PBE+U gives GdFeNi3B (P6/mmm) a net spin moment of 0.77 μB per atom. PET-MAD-S 1.6+D3(BJ) (machine-learned potential) predicts that K2TaNbO6 (P4mm) (-1.6% biaxial strain in the (001) plane) has a strain energy per atom of 7.264 meV per atom and a mean biaxial stress (tension positive) of -5.726 GPa. WC predicts that LuRu3B2 (P6/mmm) ((0001) biaxial strain, ε = +1.5%) has a density of states within about 0.2 eV of the Fermi energy of 0.641 states/eV per atom. r²SCAN gives polar orthorhombic HfO2 (Pca21) a formation energy of -3.91 eV/atom. Measurements on HfO2 (phase not stated) find a formation enthalpy of -1147.7 kJ/mol.